Pt4AuCu [P4/mmm, no. 123], (110) slab, 7.8 Å slab by r2SCAN+SOC → density of states N(E) averaged over approximately EF ± 0.2 eV 0.987 states/eV per atom
TaGaOBr3Cl [P1, no. 1] by r2SCAN+rVV10 → directionally averaged hole effective mass (harmonic mean) 0.742 m_0
ScPd4As2 [P4_2/mnm, no. 136], (001) slab, 10.0 Å slab by HSE → calculated electronic band gap 0.00 eV
Ta5Fe [P4/mmm, no. 123] by GGA-PBEsol (remark: without LO-TO splitting) → highest phonon wavenumber at q = 0 (without LO–TO splitting) 230 cm⁻¹
Ga3AlAs4 [P3m1, no. 156], point defect Si_As (site 1 of 4), 1 out of 16 by r²SCAN → cell parameter a 3.990 Å, lattice parameter c 13.20 Å, average of the 4 shortest interatomic distances from the doping site 2.396 Å, relative change in volume per atom -0.266 %
GaTeSiAs [P3m1, no. 156], free-standing 2D crystal, number of layers: 1 by r2SCAN+D4 (remark: doubtful: it includes the strain energy of another functional's geometry) → ΔEf -0.13 eV/atom
Pb4SnTe5 [I4/mmm, no. 139], (110) slab, 9.6 Å slab by GAM → conduction band minimum below the vacuum level 3.57 eV
clinopyroxene CaZnGe2O6 [C2/c], (001) surface, 7.9 Å film by HISS → VBM depth below vacuum 8.28 eV
HfSi2, (0001) slab, ≈11-Å-thick layer by GGA-PBEsol → density of states N(E) averaged over approximately EF ± 0.2 eV 0.389 states/eV per atom
Sn2GeC [C2/m, no. 12] by GGA-PBEsol → ΔEf 0.53 eV/atom
θ-TaN, point defect Sc_Ta, 1 out of 18 by GGA-PBEsol → density of states N(E) averaged over approximately EF ± 0.4 eV 0.264 states/eV per atom
Mg3Ru [I4/mmm, no. 139], (100) slab, 6.1 Å slab by r²SCAN (remark: doubtful: the cell's symmetry or starting geometry may have kept it from a lower structure) → film thickness (nucleus to nucleus) 4.975 Å
LaRu2Ga3 [P6/mmm], neutral La vacancy, 36-atom cell, from the pure elements by r2SCAN+SOC → E_form 3.58 eV
Ti2C [Pnma, no. 62], (100) slab, 14.9 Å slab by HSE → density of states N(E) averaged over approximately EF ± 0.2 eV 0.538 states/eV per atom
BaLaAlS4 [P2_1/m, no. 11] by r²SCAN → calculated largest energy gap near the Fermi level 2.210 eV, calculated energy gap between occupied and unoccupied states 2.210 eV
orthorhombic Ti3Sn, (010) slab, 10.4 Å slab by r²SCAN → density of states N(E) averaged over approximately EF ± 0.2 eV 1.304 states/eV per atom
HfPdGe [P31m, no. 157], point defect Sb_Ge (next to 6 Hf and 3 Pd), 1 out of 9 by HSE → density of states N(E) averaged over approximately EF ± 0.4 eV 0.216 states/eV per atom
Ni5SiSe2 [I4/mmm, no. 139] by rVV10 → V/N 14.6 Å^3/atom
TiMoS2Se2 [Pm, no. 6], point defect I_S (site 3 of 4), 12.5% I-doped by rVV10 → density of states N(E) averaged over approximately EF ± 0.4 eV 0.481 states/eV per atom
Cs3Ag2Cl3IBr [I-4m2] by GGA-PBEsol → V/N 37.3 Å^3/atom
In3Ga3N4As2 [P3m1, no. 156], point defect Co_Ga (site 2 of 3), 1 out of 9 by HSE → energy of substitution 0.02 eV
TaFe4Al3 [P4/mmm, no. 123], (110) slab, 4.1 Å slab by GGA-PBEsol → surface energy γ 2.25 J m-2
Au5Zn4Ge [P4/mmm, no. 123], (101) slab, 9.4 Å slab by HSE12s (remark: doubtful: it includes the strain energy of another functional's geometry) → surface energy γ 1.02 J m-2
NaSO4 [P-1], (001) surface, 17.3 Å film by r²SCAN → calculated electronic band gap 4.56 eV
Cr3Au5 [Cmmm, no. 65], point defect Mn_Cr (next to 8 Au and 4 Cr), 1 out of 12 by MACE-MPA-0 (machine-learned potential) (remark: not the ground state) → energy of substitution -0.71 eV
Ni3InSnS2 [R-3m] by OFR2 → density of states N(E) averaged over approximately EF ± 0.4 eV 0.473 states/eV per atom
Hf6Fe5Ni [Immm, no. 71], (001) slab, 19.8 Å slab by r²SCAN → density of states N(E) averaged over approximately EF ± 0.2 eV 0.692 states/eV per atom
WIr3, (100) slab, approximately 9 Å in thickness, {0001}-oriented in the parent hexagonal frame, nickel in place of the outermost iridium by GGA-PBEsol → mean nearest-neighbor separation 2.517 Å, out-of-plane distance between the outermost atoms 6.187 Å, minimum distance d_min from a substitution site to any atom in the rest of the slab 2.469 Å
Cr2TiO4 [C2/c, no. 15], neutral point defect V_Ti, simulation box of 28 atoms by HSE → average outward displacement of the defect's nearest neighbors 0.621 Å, maximum atomic displacement in the host lattice 0.883 Å
ScCo4Zn [F-43m, no. 216], point defect Al_Zn, 1 out of 4 by PBEsol+DMFT → maximum PM-phase persistent d-shell moment 0.528 μB, largest instantaneous d-shell magnetic moment 1.508 μB
Ge2PtS2Te2, neutral point defect Ge_Pt in a sheet, relative to the pure elements, supercell of 35 atoms by GGA-PBEsol → E_form 1.89 eV
BaAuGa [P2_13, no. 198], (001) slab, 13.8 Å slab by GGA-PBEsol → surface energy γ 0.80 J m-2